Within DFT-PBEsol, the (11-20) surface plane of NiCu<sub>4</sub>Al<sub>2</sub> in R3m (t<sub>film</sub> = 5.3 Å) is found to have an average DOS within approximately ±0.2 eV of the Fermi level of 0.506 states/eV per atom.
La<sub>3</sub>Rh<sub>2</sub>In<sub>2</sub>Ga in Amm2 was studied in DFT (LDA), where its calculated E<sub>gap</sub> equals 0.00 eV.
The (010) surface plane of Y<sub>2</sub>IrNi in Amm2 (t<sub>film</sub> = 3.9 Å) was studied in DFT-r2SCAN, where its average DOS within approximately ±0.2 eV of the Fermi level equals 0.620 states/eV per atom.
The (11-20) surface plane of Ti<sub>4</sub>AuGaC<sub>2</sub> in P-6m2 (t<sub>film</sub> = 7.6 Å) was studied in AM05, where its calculated E<sub>gap</sub> equals 0.00 eV.
The (001) surface plane of BaCaPb in P4/nmm (t<sub>film</sub> = 8.4 Å) was studied in DFT-HSE06, where its electron affinity equals 1.70 eV.
Zn substituting for In (next to 4 As) in In2PAs in Pmn21 (1 in 16) was studied in SG4 (remark: doubtful), where its substitutional energy equals 0.46 eV.
Se-site As (As<sub>Se</sub>) in a sheet of hafnium(IV) selenide (HfSe<sub>2</sub>) (1 of 32 replaced) was studied in vdW-DF3-opt1 (remark: doubtful), where its E<sub>vac</sub> − E<sub>F</sub> equals 5.92 eV.
Within r²SCAN+D4, a neutral native P interstitial (P<sub>i</sub>) in ordered GaP<sub>0.25</sub>As<sub>0.25</sub>Sb<sub>0.5</sub> in Amm2 (pure-element reservoirs, 32-atom supercell) is found to have a formation energy of 2.16 eV.
Mg2BiSbN4 in Pmn21 was studied in DFT-r2SCAN (remark: doubtful), where its hole effective mass (harmonic mean over directions) equals 0.917 m₀.
Co5Ag2Cu in P3m1 was studied in DFT-PBEsol, where its average DOS within approximately ±0.4 eV of the Fermi level equals 0.868 states/eV per atom, its spin polarisation of the electronic states near the Fermi level equals -59.86 % and its largest on-site spin moment equals 1.748 μ_B.
Within DFT-HSE06, a (100) film of SrCuZnGe2 (about 9 Å thick (on the ordered crystal's own axes), with Ag for the outermost Zn) is found to have an average DOS within approximately ±0.2 eV of the Fermi level of 0.417 states/eV per atom.
Within PET-OMat-S+D3(BJ) (machine-learned potential), Se-site I (I<sub>Se</sub>) (site 4 of 4) in InGa<sub>2</sub>TeSe<sub>2</sub> in P1 (1 of 12 replaced) is found to have a substitutional energy of 0.35 eV.
Within DFT-HSE06, the (100) surface plane of Ge<sub>3</sub>Si<sub>2</sub>C in I-4m2 (H-capped slab of thickness 5.5 Å) is found to have a calculated lowest direct bandgap of 1.209 eV.
Be<sub>6</sub>Nb<sub>8</sub>V in P1 (small pair separation) was studied in PET-OMAD-S (machine-learned potential), where its binding energy E<sub>b</sub> of the defect pair (negative for attraction) equals 0.130 eV.
Within vdW-DF-cx, La-site Zr (Zr<sub>La</sub>) (site 1 of 2) in CaLa<sub>5</sub>S<sub>8</sub> in I-4 (1 of 10 replaced) is found to have a substitutional energy of 2.22 eV.
Within DFT-PBEsol, RuRb2Cl4Br2 in I4/mmm is found to have a magnetic moment per atom of 0.22 Bohr magnetons per atom.
The (10-10) surface plane of CoAuSn<sub>4</sub> in R-3m (t<sub>film</sub> = 7.7 Å) was studied in DFT-r2SCAN, where its E<sub>vac</sub> − E<sub>F</sub> equals 4.47 eV.
Within rev-vdW-DF2, ordered In<sub>0.25</sub>Ga<sub>0.75</sub>SbSeTe<sub>2</sub> in Pm is found to have a mean atomic volume of 28.8 A^3/atom.
Within HSEsol, SrPdAl3 in I4mm is found to have a calculated E<sub>gap</sub> of 0.00 eV.
Within DFT-HSE06, a neutral Tc monovacancy (V<sub>Tc</sub>) in TcF<sub>2</sub>Cl<sub>2</sub> in Cmmm (30-atom host supercell) is found to have an average DOS within approximately ±0.4 eV of the Fermi level of 0.310 states/eV per atom.
The (001) surface plane of Ca<sub>4</sub>PdIn in C2/c (t<sub>film</sub> = 8.4 Å) was studied in SOGGA (remark: doubtful: it includes the strain energy of another functional's geometry), where its γ<sub>surf</sub> equals 0.76 J m-2.
The (100) surface of WMoCr in P4/nmm (9.1 Å film) was studied in mBEEF (remark: doubtful: it includes the strain energy of another functional's geometry), where its γ<sub>surf</sub> equals 3.40 J m-2.
Within DFT-PBEsol, the (0001) surface plane of rhombohedral holmium oxide fluoride (t<sub>film</sub> = 6.3 Å) is found to have a largest on-site spin moment of 3.861 μ_B.
Within SevenNet-0 (machine-learned potential), CaScSb in I4/mmm is found to have an arithmetic mean of the Voigt and Reuss shear moduli of 16.69 GPa, a Young's modulus (Voigt–Reuss–Hill average) of 44.59 GPa, a C<sub>11</sub> of 62.28 GPa, a C<sub>12</sub> of 34.97 GPa, a C<sub>13</sub> of 35.69 GPa and a C<sub>33</sub> of 70.33 GPa.